First-principles data

When MgCdSe2 (space group P-4m2) is calculated with a fit to the RPA's screening (on r2SCAN's bands), the screening wavenumber is 1.16 Å⁻¹.